Formula & Symmetry & System & Method & Formation energy [eV] \\
\hline
Cs2HF & R-3m & neutral point defect V_Cs, supercell size: 28 atoms, reference: pure elements & GGA-PBEsol & 2.87 \\